DFT results

formula, symmetry, functional, work function [eV]
(10-11) AlBGdNi3 surface, "P6/mmm, hexagonal", DFT (r2SCAN), 3.34